Calculated properties

tetragonal Mg2Pd5PtB (I4mm)
functional: HSE06
remark: doubtful: it includes the strain energy of another functional's geometry
enthalpy of formation: -0.77 eV per atom

hexagonal Zr3In (P63/mmc)
functional: r2SCAN+D3(BJ)-ATM
electronic DOS in a window of about ±0.2 eV centered on the Fermi energy: 0.878 states/eV per atom

In4Ga3As6Sb (R3m), neutral Sb-on-In antisite (site 4 of 4), 42-atom cell, from the pure elements
functional: r2SCAN
E_f: 2.18 eV

MoCo2Ni (I-4m2), (100) surface, 3.5 Å film
functional: PET-OMat-S (machine-learned potential)
surface energy γ: 2.60 J m⁻²

tetragonal LiAg2PSe4 (I-42m)
functional: M06-SX
optical absorption threshold at 10 per micron: 2.768 eV
reflectance (589 nm): 22.56 %
real part of the complex refractive index at 589 nm: 2.809
imaginary refractive index (589 nm): 0.031
real part of the complex refractive index at 193 nm: 2.268
imaginary refractive index (193 nm): 1.217

tetragonal MgNi2Si2 (I4/mmm)
functional: r2SCAN+rVV10
V/N: 13.7 Å3/atom

orthorhombic BiNO4 (Aem2), two-dimensional structure, 2L
functional: r2SCAN+D3(BJ)-ATM
ionization potential (IP): 8.53 eV

tetragonal Pb3GeTe12 (I4/mmm)
functional: PBEsol
V/N: 31.4 Å3/atom

rhombohedral FeRh4Si2 (R-3m), (0001)-oriented surface, film 19.9 angstroms in thickness
functional: PBEsol+DMFT
largest long-lived d-shell local moment in the paramagnetic state: 2.845 μ_B
instantaneous d-shell moment (maximum over sites): 3.002 μ_B

hexagonal W3Se2Te4 (P-6m2), neutral vacant tellurium site (site 1 of 2), 36-atom cell, μi = μi(pure element)
functional: PBEsol
remark: doubtful: it includes the strain energy of another functional's geometry
E_f: 2.25 eV

Li2NbF6 (P-31m)
functional: PBEsol
electronic DOS in a window of about ±0.2 eV centered on the Fermi energy: 1.499 states/eV per atom

hexagonal LaPt2Zn3 (P6/mmm)
functional: HSE06
electronic DOS in a window of about ±0.4 eV centered on the Fermi energy: 0.366 states/eV per atom

rhombohedral ordered Ge3.5Si2.5C (R3m)
functional: LAK
electronic DOS in a window of about ±0.4 eV centered on the Fermi energy: 0.051 states/eV per atom

monoclinic Ag3ScAl2O6 (C2/m)
functional: PBEsol
GH: 54.70 GPa
E_VRH: 147.1 GPa
highest Γ-point phonon frequency of the simulation cell: 674.6 cm^-1
median of the optical transition energies: 4.898 eV
ΔH_mix relative to AgAlO2 (R-3m) and AgScO2 (R-3m): 25.89 meV per atom
isotropic Poisson ratio (VRH): 0.344

hexagonal Hf6VAs2 (P-62m)
functional: r2SCAN+SOC
remark: doubtful: it includes the strain energy of another functional's geometry
enthalpy of formation: -0.57 eV per atom

trigonal Sr3PtIn3Sn2 (P31m), neutral tin-on-indium antisite defect, 27 atoms per supercell
functional: r2SCAN
average outward displacement of the defect's nearest neighbors: 0.008 Å
maximum change in position of a host atom: 0.037 Å